cubic O₆PbW₂(3 1 1) slab (space group Fm3̄m), differently terminated | DFT-r2SCAN | surface energy γ 1.22 J/m2